r2SCAN+rVV10 gives the band of the O-H stretch of weakly hydrogen-bonded OH bonded to Hf and Si (one mode per cell) at the reacting site after the step O-HfCl3* + MeOH → O-HfCl2(OMe)* + HCl (earlier: HfCl4 binds at O-H and loses Cl as HCl) on hydroxylated (101) face of α-cristobalite SiO2 with 4.9 OH nm⁻² present as single silanols (1.6 nm² cell) (remark: such values missed their lab check in r2SCAN+rVV10; the product may have lower forms) a harmonic normal-mode frequency of 3638 1/cm and a harmonic wavenumber after deuteration (H → D) of 2649 1/cm.